Calculated properties

1. HfO4Zr (space group Pc), at 7.5 gigapascals: DFT-PBE volume 11.2 Å³/atom